DFT results

TASK predicts that substitutional N on an O site near the amorphous HfO₂/amorphous InGaZn₄O₇ interface (within a-HfO₂, 5.5 Å beyond interface 2, first shell of 4 Hf) (remark: one site in one model; a metastable level in HSE06; the same calculation in HSE06 missed its lab check) has a trap energy ET − EV for the 0/-1 transition, with respect to the a-InGaZn₄O₇ valence band of 0.73 eV.